PBEsol ΔSCF on r2SCAN+rVV10 geometries run on hydroxylated monoclinic HfO2(001) surface (7.6 bridging OH/nm²), C atom (bonded to H and 2 C) of intact adsorbed hexafluoroacetylacetone (enol), coverage 0.95 × 10¹⁴ cm⁻² (remark: not checked against measurements; at best metastable, as a reacted form is lower) finished: chemical shift ΔEb of the C 1s binding energy relative to the C site bonded to H and 2 C in gas-phase hfacH = -2.24 eV
r2SCAN ΔSCF on r2SCAN+rVV10 geometries run on fluorinated wurtzite ZnO(10-10) with 11.9 F per nm², C atom (in C2H6Al; bonded to 3 H and Al, and to Zn of the surface) of reacted AlMe2Cl (split into C2H6Al (on F, O and Zn) and Cl (on Zn)), coverage 0.75 × 10¹⁴ cm⁻² (remark: not checked against measurements; the surface is metastable, as it has a lower form; other products may be lower) finished: C 1s binding energy shift relative to C bonded to 3 H and Al in gas-phase AlMe2Cl = 0.30 eV, initial-state C 1s CLS vs. C bonded to 3 H and Al in gas-phase AlMe2Cl = 1.80 eV, ΔBE_final(C 1s) vs. gas-phase AlMe2Cl, C with 3 H and Al neighbours = -1.50 eV
r2SCAN ΔSCF on r2SCAN+rVV10 geometries run on α-cristobalite SiO2(101) with 4.9 Q³ silanols/nm², C atom (in C7H11HfO2; bonded to H, 2 C and Hf; one of 4 alike) of the adsorbed product of the step O-Hf(MeCp)2(OMe)* + H2O → O-Hf(MeCp)(OH)(OMe)* + MeCpH (earlier: Hf(MeCp)2Me(OMe) binds at O-H and loses Me as CH4), coverage 0.61 × 10¹⁴ cm⁻² (remark: not checked against measurements; the product may have lower forms) finished: core-level C 1s binding-energy shift (relative to C bonded to H, 2 C and Hf in gaseous Hf(MeCp)2Me(OMe), a mean over 4 such atoms) = 0.63 eV, initial-state part of the C 1s shift (relative to C bonded to H, 2 C and Hf in gaseous Hf(MeCp)2Me(OMe), a mean over 4 such atoms) = 0.99 eV, final-state (screening) part of the C 1s shift (relative to C bonded to H, 2 C and Hf in gaseous Hf(MeCp)2Me(OMe), a mean over 4 such atoms) = -0.36 eV
PBEsol ΔSCF on r2SCAN+rVV10 geometries run on bare β-Si3N4(0001), C atom (in C5H16NSi2; bonded to 3 H and Si; one of 5 alike) of reacted SiMe3(NHSiMe3) (split into C5H16NSi2 (on N and Si) and CH3 (on Si)), coverage 0.67 per nm² (remark: not checked against measurements; the surface is metastable, as it has a lower form; other products may be lower) finished: core-level C 1s binding-energy shift (relative to C bonded to 3 H and Si in gaseous SiMe3(NHSiMe3)) = 0.32 eV
PBEsol ΔSCF on r2SCAN+rVV10 geometries run on silicon (100) surface (2×1) whose dimers each carry one hydrogen atom and one OH group, with all the groups on the same side of the row, C atom (in C12H31MoN4; bonded to 3 H and N; C-N 1.47 Å; one of 2 alike) of reacted Mo(NtBu)2(NMe2)2 (turned into C12H31MoN4 (with H from the slab, on O)), coverage 0.42 × 10¹⁴ cm⁻² (remark: not checked against measurements; the surface is metastable, as it has a lower form; other products may be lower) finished: core-level C 1s binding-energy shift relative to C bonded to 3 H and N in gaseous Mo(NtBu)2(NMe2)2 = -0.88 eV
RPBE ΔSCF on r2SCAN+rVV10 geometries run on W(110), with half a layer of O in threefold hollows (2×1), C atom (in CH2O; bonded to H and O, and to W of the surface) of reacted HCOOH (split into CH2O (on W) and O (on W)), coverage 0.88 per nm² (remark: not checked against measurements; other products may be lower) finished: C 1s CLS after adding the surface's pre-adsorption work function (ref. C bonded to H and 2 O in HCOOH gas) = -6.25 eV
r2SCAN ΔSCF on HSE06 geometries run on SiO2 on the {0001} faces of 4H-SiC, C atom (bonded to 1 H at 1.09 Å and 3 Si at 1.99 to 2.01 Å; 3.7 Å from the defect's centre; 0.5 Å into the amorphous SiO2 from the interface at the Si face (0001) of 4H-SiC) at an O vacancy (charge 0; 2.7 Å into the amorphous SiO2 from the interface at the Si face (0001) of 4H-SiC) in a stack (remark: atoms' shifts narrowly missed their lab check; one small model of the interface; includes this model's interface dipole) finished: EB(C 1s) − ⟨EB⟩(C 1s inside defect-free 4H-SiC) = 0.46 eV
RPBE ΔSCF on r2SCAN+rVV10 geometries run on pristine Ru(0001), C atom (bonded to O and 2 C, and to Ru of the surface; C-O 1.30 Å, C-C 1.46 to 1.49 Å, C-surface Ru 2.48 Å) of intact adsorbed Ru(acac)3, coverage 0.63 × 10¹⁴ cm⁻² (remark: not checked against measurements; partly dissociated, with a bond stretched by over 18%) finished: shift in C 1s core ionisation energy (binding energy plus adsorbate-free surface work function) relative to carbon attached to 4 H in CH4 gas = -0.07 eV
r2SCAN ΔSCF on r2SCAN+rVV10 geometries run on (111)-oriented TiN with O on every N site of the next growth layer and H attached to one of every three such O atoms, C atom (in C6H18HfN3; bonded to 3 H and N; one of 6 alike) of the adsorbed product of the step O-H* + Hf(NMe2)4 → O-Hf(NMe2)3* + HNMe2, coverage 1.08 × 10¹⁴ cm⁻² (remark: not checked against measurements; an idealized termination; the product may have lower forms; the hole is probably overscreened in this small cell) finished: core-level C 1s binding-energy shift (relative to C bonded to 3 H and N in gaseous Hf(NMe2)4, a mean over 8 such atoms, after adding the adsorbate-free surface's work function) = -1.12 eV, final-state (screening) part of the C 1s shift (relative to C bonded to 3 H and N in gaseous Hf(NMe2)4, a mean over 8 such atoms, after adding the adsorbate-free surface's work function) = -1.26 eV
r2SCAN ΔSCF on r2SCAN+rVV10 geometries run on pristine Cu(110), C atom (in C2H5; bonded to 2 H and C, and to 2 Cu of the surface) of the adsorbed product of the step ZnEt2 → ZnEt* + Et*, coverage 0.93 × 10¹⁴ cm⁻² (remark: not checked against measurements; the product may have lower forms) finished: ΔBE (C 1s, adsorbate-free surface WF added) vs. C bonded to 3 H and C in DEZn gas = -2.46 eV, initial-state part of the C 1s shift (relative to C bonded to 3 H and C in gaseous ZnEt2, after adding the adsorbate-free surface's work function) = 1.04 eV, final-state (screening) part of the C 1s shift (relative to C bonded to 3 H and C in gaseous ZnEt2, after adding the adsorbate-free surface's work function) = -3.50 eV
HSE06 ΔSCF on r2SCAN+rVV10 geometries run on ZrO2(-111) (monoclinic, clean surface), C atom (bonded to H, N and 2 C; one of 2 alike) of intact adsorbed SiH3(NiPr2), coverage 0.75 × 10¹⁴ cm⁻² (remark: not checked against measurements) finished: core-level C 1s binding-energy shift (relative to C bonded to H, N and 2 C in gaseous SiH3(NiPr2)) = -1.09 eV
r2SCAN ΔSCF on r2SCAN+rVV10 geometries run on clean MgO(100), C atom (in C2H6Al; bonded to 3 H and Al; one of 2 alike) of the adsorbed product of the step AlMe3 → AlMe2* + Me*, coverage 0.71 × 10¹⁴ cm⁻² (remark: not checked against measurements; the product may have lower forms) finished: C 1s CLS (reference: C bonded to 3 H and Al in TMAl gas) = -1.85 eV, initial-state C 1s CLS (ref.: C bonded to 3 H and Al in gas-phase TMA, AlMe3) = -0.76 eV, final-state relaxation contribution to the C 1s BE shift with respect to the C atom bonded to 3 H and Al in the gas-phase trimethylaluminium molecule = -1.09 eV
HSE06 ΔSCF on r2SCAN+rVV10 geometries run on hydroxylated (001) surface of anatase TiO2 with 4.7 terminal OH groups per nm², C atom (bonded to 3 H and S) of intact adsorbed MeSH, coverage 0.78 × 10¹⁴ cm⁻² (remark: not checked against measurements; the real surface's full reconstruction is left out) finished: core-level C 1s binding-energy shift (relative to C bonded to 3 H and S in gaseous MeSH) = -0.72 eV
PBEsol ΔSCF on r2SCAN+rVV10 geometries run on pristine surface of amorphous Al2O3, C atom (in C5H7O2; bonded to O and 2 C; one of 2 alike) of reacted acetylacetone (enol) (split into C5H7O2 (on Al) and H (on O)), coverage 0.90 × 10¹⁴ cm⁻² (remark: not checked against measurements; one small patch, and a learned potential made the glass; other products may be lower; less sure, as electrons probably drifted into a level that the hole pulls down) finished: ΔEB C 1s vs. gas-phase Hacac C bonded to O and 2 C (C–O 1.25 Å, C–C 1.43–1.50 Å) = 0.34 eV
PBEsol ΔSCF on r2SCAN+rVV10 geometries run on clean RuAl(110), C atom (bonded to 3 H and Si; one of 3 alike) of intact adsorbed SiMe3(OH), coverage 1.00 × 10¹⁴ cm⁻² (remark: not checked against measurements; the hole is probably overscreened in this small cell; a charge-transfer final state, so the main line may lie higher) finished: core-level C 1s binding-energy shift (relative to C bonded to 3 H and Si in gaseous SiMe3(OH), after adding the adsorbate-free surface's work function) = 0.10 eV
r2SCAN ΔSCF on r2SCAN+rVV10 geometries run on clean GaAs(110), C atom (bonded to H and 2 C, and to Ga of the surface) of intact adsorbed MgCp2, coverage 0.74 × 10¹⁴ cm⁻² (remark: not checked against measurements; partly dissociated, with a bond stretched by over 18%) finished: C 1s binding energy minus that of C bonded to H, 2 C and Mg in gaseous MgCp2 = -0.98 eV, initial-state C 1s core-level binding-energy shift (reference: C bonded to H, 2 C and Mg in gaseous MgCp2) = 0.83 eV, final-state (screening) contribution to the C 1s binding-energy shift relative to C bonded to H, 2 C and Mg in gaseous MgCp2 = -1.81 eV
r2SCAN ΔSCF on r2SCAN+rVV10 geometries run on bare InP(110), C atom (in C2H5Zn; bonded to 3 H and C) of the adsorbed product of the step ZnEt2 → ZnEt* + Et*, coverage 0.68 per nm² (remark: not checked against measurements; the product may have lower forms) finished: C 1s CLS referenced to C bonded to 3 H and C in the free ZnEt2 molecule = -0.73 eV, initial-state part of the C 1s shift (relative to C bonded to 3 H and C in gaseous ZnEt2) = 0.69 eV, ΔEFS(C 1s) relative to C bonded to 3 H and C in gaseous ZnEt2 = -1.42 eV
r2SCAN ΔSCF on r2SCAN+rVV10 geometries run on pristine Co(0001), C atom (bonded to 3 H and C; one of 2 alike) of intact adsorbed acetylacetone (enol), coverage 1.19 × 10¹⁴ cm⁻² (remark: not checked against measurements) finished: core-level C 1s binding-energy shift (relative to C bonded to 3 H and C in gaseous Hacac, a mean over 2 such atoms, after adding the adsorbate-free surface's work function) = -1.43 eV, initial-state part of the C 1s shift (relative to C bonded to 3 H and C in gaseous Hacac, a mean over 2 such atoms, after adding the adsorbate-free surface's work function) = 0.97 eV, final-state (screening) part of the C 1s shift (relative to C bonded to 3 H and C in gaseous Hacac, a mean over 2 such atoms, after adding the adsorbate-free surface's work function) = -2.40 eV
RPBE ΔSCF on r2SCAN+rVV10 geometries run on pristine Al(111), C atom (in C11H10Co2O5; bonded to O and Co; one of 5 alike) of the adsorbed product of the step CCTBA → CO* + C11H10Co2O5* (CCTBA dissociates at its Co-C bond), coverage 0.91 × 10¹⁴ cm⁻² (remark: not checked against measurements; the product may have lower forms) finished: core-level C 1s binding-energy shift (relative to C bonded to O and Co in gaseous CCTBA, a mean over 6 such atoms, after adding the adsorbate-free surface's work function) = -2.56 eV
PBEsol ΔSCF on r2SCAN+rVV10 geometries run on Si0.5Ge0.5(100)-(2×1) slab whose dimer atoms each carry one H, C atom (in C2H5Zn; bonded to 2 H, C and Zn) of the adsorbed product of the step Si-H* + ZnEt2 → Si-ZnEt* + C2H6, coverage 0.82 × 10¹⁴ cm⁻² (remark: not checked against measurements; one random arrangement of the alloy; the product may have lower forms) finished: C 1s core-level shift vs. C bonded to 2 H, C and Zn in gas-phase ZnEt2 = -1.11 eV
PBEsol ΔSCF on r2SCAN+rVV10 geometries run on pristine Pt(111), C atom (in C11H10Co2O5; bonded to O and Co; C-O 1.14 Å, C-Co 1.72 Å) of the adsorbed product of the step CCTBA → CO* + C11H10Co2O5* (CCTBA dissociates at its Co-C bond), coverage 0.94 × 10¹⁴ cm⁻² (remark: not checked against measurements; the program warned about the relaxation's electronic state; the product may have lower forms) finished: core-level C 1s binding-energy shift (relative to C bonded to O and Co in gaseous CCTBA, a mean over 6 such atoms, after adding the adsorbate-free surface's work function) = -1.23 eV
PBEsol ΔSCF on r2SCAN+rVV10 geometries run on pristine Ir(111), C atom (in C2H5N; bonded to 2 H and N, and to Ir of the surface) of the adsorbed product of the step NMe2* → MeN=CH2* + H* (earlier: NMe2 is adsorbed alone), coverage 0.98 × 10¹⁴ cm⁻² (remark: not checked against measurements; the product may have lower forms) finished: core-level C 1s binding-energy shift (relative to C bonded to 3 H and N in gaseous HNMe2, after adding the adsorbate-free surface's work function) = -1.61 eV
r2SCAN ΔSCF on r2SCAN+rVV10 geometries run on pristine Ni(111), C atom (in C5MoO5; bonded to O and Mo, and to 3 Ni of the surface; one of 3 alike) of reacted Mo(CO)6 (split into C5MoO5 (on Ni) and CO (on Ni)), coverage 1.20 × 10¹⁴ cm⁻² (remark: not checked against measurements; other products may be lower) finished: C 1s core-level shift (work function of the adsorbate-free surface added) with respect to C bound to O and Mo in gaseous molybdenum hexacarbonyl = -3.24 eV, initial-state part of the C 1s shift (relative to C bonded to O and Mo in gaseous hexacarbonylmolybdenum, after adding the adsorbate-free surface's work function) = -0.05 eV, final-state (screening) part of the C 1s shift (relative to C bonded to O and Mo in gaseous hexacarbonylmolybdenum, after adding the adsorbate-free surface's work function) = -3.19 eV
r2SCAN ΔSCF on r2SCAN+rVV10 geometries run on bare 4H-SiC(11-20), C atom (bonded to 2 H, C and S) of intact adsorbed EtSH, coverage 0.93 × 10¹⁴ cm⁻² (remark: not checked against measurements; at best metastable, as a reacted form is lower; less sure, as electrons probably drifted into a level that the hole pulls down) finished: C 1s binding energy shift referenced to C bonded to 2 H, C and S in gaseous ethanethiol = -0.33 eV, final-state (screening) part of the C 1s shift (relative to C bonded to 2 H, C and S in gaseous EtSH) = -1.85 eV
PBEsol ΔSCF on r2SCAN+rVV10 geometries run on uncovered, distorted (100) face of TaN in its cubic phase, C atom (bonded to 3 H and C; one of 2 alike) of intact adsorbed ZnEt2, coverage 0.65 × 10¹⁴ cm⁻² (remark: not checked against measurements; the thin slab distorts; the surface is metastable, as it has a lower form; the slab is probably too thin, so it may be 0.4 eV off) finished: ΔBE (C 1s, adsorbate-free surface WF added) vs. C bonded to 3 H and C in DEZn gas = -1.55 eV
r2SCAN ΔSCF on r2SCAN+rVV10 geometries run on non-crystalline InGaZnO4 carrying 6.9 OH per nm² of surface, C atom (in a molecule with no bond to the surface; bonded to H, N and 2 C; one of 2 alike) of intact adsorbed SiH3(NiPr2), coverage 0.86 × 10¹⁴ cm⁻² (remark: not checked against measurements; one small patch, and a learned potential made the glass; the surface is metastable, as it has a lower form) finished: core-level C 1s binding-energy shift (relative to C bonded to H, N and 2 C in gaseous SiH3(NiPr2)) = -0.72 eV, initial-state part of the C 1s shift (relative to C bonded to H, N and 2 C in gaseous SiH3(NiPr2)) = 0.32 eV, final-state (screening) part of the C 1s shift (relative to C bonded to H, N and 2 C in gaseous SiH3(NiPr2)) = -1.04 eV
RPBE ΔSCF on r2SCAN+rVV10 geometries run on pristine Rh(111), C atom (in C3H9Si; bonded to 3 H and Si; one of 3 alike) of the adsorbed product of the step SiMe3(NMe2) → SiMe3* + NMe2*, coverage 1.01 × 10¹⁴ cm⁻² (remark: not checked against measurements; the product may have lower forms) finished: core-level C 1s binding-energy shift (relative to C bonded to 3 H and Si in gaseous SiMe3(NMe2), after adding the adsorbate-free surface's work function) = -1.36 eV
PBEsol ΔSCF on r2SCAN+rVV10 geometries run on bare diamond(100), with symmetric dimers (2×1), C atom (in C2H5O; bonded to 2 H, O and C) of reacted EtOH (split into C2H5O (on C) and H (on C)), coverage 0.99 per nm² (remark: not checked against measurements; other products may be lower) finished: ΔEB(C 1s) relative to gas-phase ethanol (C bonded to 2 H, O and C) = -0.74 eV
HSE06 ΔSCF on r2SCAN+rVV10 geometries run on amorphous Ta2O5 with 4.7 OH per nm², C atom (in C8H20N2OTa; bonded to 2 H, N and C; C-N 1.47 Å, C-C 1.52 Å) of the adsorbed product of the step O-Ta(NtBu)(NEt2)2* + H2O → O-Ta(NtBu)(NEt2)(OH)* + HNEt2 (earlier: Ta(NtBu)(NEt2)3 binds at O-H and loses NEt2 as HNEt2), coverage 0.79 per nm² (remark: not checked against measurements; one small patch, and a learned potential made the glass; the surface is metastable, as it has a lower form; the product may have lower forms) finished: core-level C 1s binding-energy shift (relative to C bonded to 2 H, N and C in gaseous Ta(NtBu)(NEt2)3, a mean over 6 such atoms) = -0.02 eV
PBEsol ΔSCF on r2SCAN+rVV10 geometries run on clean Si-Co-Si trilayer-terminated CoSi2(111), C atom (bonded to O and Co, and to Co of the surface) of intact adsorbed Co2(CO)8, coverage 0.91 × 10¹⁴ cm⁻² (remark: not checked against measurements; at best metastable, as a reacted form is lower) finished: core-level C 1s binding-energy shift (relative to C bonded to O and Co in gaseous Co2(CO)8, a mean over 6 such atoms, after adding the adsorbate-free surface's work function) = -3.37 eV
r2SCAN ΔSCF on r2SCAN+rVV10 geometries run on hydrogen-passivated Ge(100)-2×1 surface with a single H on every dimer atom, C atom (in C2H6Ga; bonded to 3 H and Ga; one of 2 alike) of the adsorbed product of the step Ge-H* + GaMe3 → Ge-GaMe2* + CH4, coverage 0.78 × 10¹⁴ cm⁻² (remark: not checked against measurements; the product may have lower forms) finished: shift in carbon 1s binding energy from that of carbon bonded to 3 H and Ga in trimethylgallium vapour = -1.17 eV, initial-state part of the C 1s binding-energy shift relative to C bonded to 3 H and Ga in gas-phase GaMe3 = 0.62 eV, ΔEFS for C 1s relative to C bonded to 3 H and Ga in gaseous GaMe3 = -1.79 eV
r2SCAN ΔSCF on r2SCAN+rVV10 geometries run on pristine Ta(110), C atom (in C10H8Mg; bonded to H and 2 C, and to 3 Ta of the surface) of reacted MgCp2 (split into C10H8Mg (on Ta) and 2 × H (on Ta)), coverage 0.81 × 10¹⁴ cm⁻² (remark: not checked against measurements; other products may be lower) finished: core-level C 1s binding-energy shift (relative to C bonded to H, 2 C and Mg in gaseous MgCp2, after adding the adsorbate-free surface's work function) = -0.47 eV, initial-state part of the C 1s shift (relative to C bonded to H, 2 C and Mg in gaseous MgCp2, after adding the adsorbate-free surface's work function) = 2.36 eV, final-state (screening) part of the C 1s shift (relative to C bonded to H, 2 C and Mg in gaseous MgCp2, after adding the adsorbate-free surface's work function) = -2.83 eV